Computed values

compound	space group	system	functional	change in mean ¹⁹F isotropic shielding with volume [ppm per %]	largest span Ω of the ¹⁹F magnetic shielding tensor [ppm]
Rb2K(CO3)F	C2	element: F	DFT (PBEsol)	3.98	27